1. LaPtAu₃ in Imm2, No. 44: DFT-PBEsol density 15.06 g/cm³, mean distance to the nearest neighbour 2.685 Å, lattice constant a 4.850 Å, lattice constant b 6.629 Å, lattice constant c 6.343 Å, mean distance from Au to its 9 nearest neighbours 2.952 Å